Simulation summary

According to the study of adsorption in HSE06 (starting from r²SCAN's structures), triclinic Cu2Mo4O13 (010) [P-1, no. 2] has a ΔE_ads(H2O) at the HSE06 level of -0.63 eV.
According to DFT-r2SCAN, orthorhombic ZnAl2GeAs4 (110) [Cmc21, no. 36] has an E_surf of 0.58 J/m².